Simulation summary

Task: estimate the r2SCAN meta-GGA result for CaPd4Si3 (space group P4/mmm).
Answer: N(E_F) 0.52 per eV per atom

Q: What does r2SCAN meta-GGA give for NbRuPd (space group No. 63)?
A: The N(E_F) is 0.71 per eV per atom.

Q: What does r2SCAN meta-GGA give for SrRu3Sn6 (space group No. 63)?
A: The N(E_F) is 0.42 per eV per atom.

Task: estimate the r2SCAN meta-GGA result for Ca2MgIn8 (space group No. 123).
Answer: N(E_F) 0.43 per eV per atom

Q: What does r2SCAN meta-GGA give for SrCaMg (space group No. 62)?
A: The N(E_F) is 1.15 per eV per atom.

Q: What does r2SCAN meta-GGA give for Sc4AsSe3 (space group I4/mmm)?
A: The N(E_F) is 0.45 per eV per atom.

Task: estimate the r2SCAN meta-GGA result for Ru2CrAl (space group P4/mmm).
Answer: N(E_F) 0.44 per eV per atom

Task: estimate the r2SCAN meta-GGA result for LaHfPd2 (space group R-3m).
Answer: N(E_F) 0.75 per eV per atom

Task: estimate the r2SCAN meta-GGA result for BaMgAu2 (space group No. 166).
Answer: N(E_F) 0.50 per eV per atom

Q: What does r²SCAN+rVV10 give for SrInP (space group No. 62)?
A: The N(E_F) is 0.079 per eV per atom.

Q: What does r2SCAN meta-GGA give for Y3PdSe2 (space group Fddd)?
A: The N(E_F) is 0.50 per eV per atom.

Q: What does r2SCAN meta-GGA give for Ti4Ni2Pt3 (space group C2/m)?
A: The N(E_F) is 0.79 per eV per atom.

Q: What does r2SCAN meta-GGA give for ScHf5Zn6 (space group No. 71)?
A: The N(E_F) is 0.53 per eV per atom.

Task: estimate the r²SCAN+rVV10 result for In3TeSe3 (space group R-3).
Answer: N(E_F) 0.20 per eV per atom

Q: What does r2SCAN meta-GGA give for La6ScZn5 (space group Cmmm)?
A: The N(E_F) is 0.88 per eV per atom.

Task: estimate the r²SCAN+rVV10 result for TaS4I (space group No. 15).
Answer: N(E_F) 0.079 per eV per atom

Task: estimate the r²SCAN+rVV10 result for Tl3InU2Se6 (space group C2/m).
Answer: N(E_F) 0.28 per eV per atom

Q: What does r2SCAN meta-GGA give for Sc2Mg3In (space group No. 69)?
A: The N(E_F) is 0.69 per eV per atom.

Task: estimate the r2SCAN meta-GGA result for HfIr2Zn (space group No. 225).
Answer: N(E_F) 0.075 per eV per atom

Q: What does r2SCAN meta-GGA give for Zr2AuZn2 (space group C2/m)?
A: The N(E_F) is 0.75 per eV per atom.

Task: estimate the r2SCAN meta-GGA result for Nb2OsB2 (space group No. 128).
Answer: N(E_F) 0.45 per eV per atom

Task: estimate the r2SCAN meta-GGA result for Ca6Fe2Sn7 (space group No. 12).
Answer: N(E_F) 0.31 per eV per atom

Q: What does r2SCAN meta-GGA give for ordered ZrVGe0.5Si0.5 (space group No. 99)?
A: The N(E_F) is 0.43 per eV per atom.

Q: What does r2SCAN meta-GGA give for Mg2RhAg (space group P4/mmm)?
A: The N(E_F) is 0.30 per eV per atom.

Q: What does r2SCAN meta-GGA give for Ba2Ag3P4 (space group No. 72)?
A: The N(E_F) is 0.26 per eV per atom.

Task: estimate the r2SCAN meta-GGA result for Fe13Zn3 (space group Amm2).
Answer: N(E_F) 0.61 per eV per atom

Task: estimate the r2SCAN meta-GGA result for Ba2MgIr2Ga (space group No. 72).
Answer: N(E_F) 0.35 per eV per atom

Task: estimate the r2SCAN meta-GGA result for La12Mn5C15 (space group No. 189).
Answer: N(E_F) 0.20 per eV per atom

Q: What does r2SCAN meta-GGA give for Ti4Rh2Pd3 (space group C2/m)?
A: The N(E_F) is 0.79 per eV per atom.

Task: estimate the r2SCAN meta-GGA result for ZrNbGe2Sb2 (space group No. 99).
Answer: N(E_F) 0.28 per eV per atom

Q: What does r2SCAN meta-GGA give for SrIn3 (space group No. 63)?
A: The N(E_F) is 0.34 per eV per atom.

Q: What does r2SCAN meta-GGA give for SrCa5Pd6 (space group Immm)?
A: The N(E_F) is 0.35 per eV per atom.